First-principles data

The (010) surface of Ba2SrSn2Sb4 (C2/m) (10.7 Å film) was studied in LDA, where its IP equals 3.13 eV.
A (112̄0)-oriented surface of MgCuP (P6₃mc) (11.8 Å thick) was studied in r²SCAN, where its IP equals 3.83 eV.
A (110)-oriented surface of CaZnTeO₅ (C2/c) (10.1 Å thick) was studied in PBEsol, where its IP equals 6.33 eV.
Within r²SCAN, the (010) surface of KGeF2Cl (P21/m) (8.8 Å film) is found to have an IP of 6.33 eV.
The (11-20) surface of SrNi2F6 (P-31m) (10.4 Å film) was studied in optPBE-vdW, where its IP equals 6.38 eV.
A 2D form of ordered Hf₀.₇₅Ti₀.₂₅Se₂ was studied in HISS, where its IP equals 6.33 eV.
Within MS0, a (0001)-oriented surface of LaBiO₃ (R3̄) (9.9 Å thick) is found to have an IP of 2.23 eV.
A (100)-oriented surface of ordered PbSe₀.₇₅Te₀.₂₅ (P2₁/m) (10.1 Å thick) was studied in r²SCAN (remark: doubtful: the cells may differ in a second way, such as a distortion that only some of them made, so their differences needn't come from the stated change), where its IP equals 4.75 eV.
A (100)-oriented surface of ordered InAs₀.₂Sb₀.₈ (I4̄) (20.3 Å thick) was studied in r²SCAN, where its IP equals 4.45 eV.
A (100)-oriented surface of Rb₂AgAuH₆ (I4/mmm) (5.8 Å thick) was studied in r²SCAN, where its IP equals 4.83 eV.
Within PBEsol+D3(BJ), a 2D form of ordered In₀.₅Ga₀.₅S (P6₃mc) (number of layers: 2) (remark: doubtful) is found to have an IP of 6.36 eV.
Within r²SCAN, a (010)-oriented surface of EuI₂ (Pbca) (14.8 Å thick) is found to have an IP of 4.58 eV.
Within r²SCAN, a (112̄0)-oriented surface of Sn₃P₄ (R3̄m) (8.2 Å thick) is found to have an IP of 4.80 eV.
Within HSE06, the (010) surface of Sr2CdTeO6 (C2/m) (11.5 Å film) is found to have an IP of 7.09 eV.
A (100)-oriented surface of Ba₂HfS₂Se₂ (I4/mmm) (12.3 Å thick) was studied in r2SCAN+rVV10, where its IP equals 4.56 eV.
A 2D form of PtSe₂Br₂ (C2/m) (number of layers: 3) was studied in optB88-vdW, where its IP equals 6.16 eV.
Within TM, a (010)-oriented surface of CaHOAt (C2/m) (8.3 Å thick) is found to have an IP of 5.58 eV.
Within r²SCAN, Te on the S site (site 1 of 3) in a sheet of ordered PtS₁.₅Se₀.₅ (doped with 8.33% tellurium) (remark: doubtful) is found to have an IP of 6.06 eV.
A (110)-oriented surface of LiCdBO₃ (P1̄) (13.1 Å thick) was studied in HSEsol, where its IP equals 6.20 eV.
F on the Cl site in a sheet of ZrSe₂Cl₂ (doped with 8.33% fluorine) was studied in r²SCAN, where its IP equals 6.12 eV.
A (100)-oriented surface of Na₂PtTe₂ (Cmc2₁) (7.8 Å thick) was studied in BEEF-vdW, where its IP equals 4.64 eV.
Within r2SCAN+D3(BJ), a sheet of Sn2S3 is found to have an IP of 5.89 eV.
A (100)-oriented surface of MgAg₂TiSe₄ (I4̄) (8.9 Å thick) was studied in HSE06, where its IP equals 6.53 eV.
A (112̄0)-oriented surface of PbGeTeO₆ (P312) (7.7 Å thick) was studied in HSE06, where its IP equals 8.04 eV.